trigonal Na3ClF2 (#164) by SOGGA11 => directionally averaged hole effective mass (harmonic mean) 1.907 m0, shear modulus (VRH average) 15.59 GPa, isotropic Young's modulus in the Voigt–Reuss–Hill (VRH) scheme 39.30 GPa, single-crystal elastic constant C11 47.86 GPa, single-crystal elastic constant C12 18.12 GPa
tetragonal Ti3RhMnCo (#139) by HSE06 hybrid DFT => net magnetization 0.2 μ_B/atom
rhombohedral CdPbF6 (#148) by DFT-LDA (remark: doubtful: it includes the strain energy of another functional's geometry) => enthalpy of formation -2.2 eV/atom
MoSi2-type Ti2Pd (I4/mmm), -3% biaxial strain in the (100) plane by r2SCAN meta-GGA (remark: without LO-TO splitting) => top zone-centre optical mode 330 cm-1
monoclinic Hg2OS (#8) by SevenNet-l3i5 (machine-learned potential) => lowest Γ-point phonon frequency excluding acoustic modes (imaginary reported as negative) 15.91 cm-1
orthorhombic PNO2F6 (#65), at 2 GPa by rVV10 (remark: without LO-TO splitting) => top zone-centre optical mode 2328 cm-1
tetragonal SbSO (#139) by HSE06 hybrid DFT (remark: without LO-TO splitting) => top zone-centre optical mode 540 cm-1
Ti3TaIn2 (P4/mmm) by DFT (PBEsol) => single-crystal elastic constant C33 150.1 GPa, single-crystal elastic constant C44 91.70 GPa, Drude plasma energy ħω_p averaged over directions 3.124 eV, basal-plane Drude plasma energy ħω_p 3.724 eV, free-carrier plasma energy in the c direction 1.238 eV, product of resistivity and electron mean free path, averaged over directions 19.14 10⁻¹⁶ Ω m²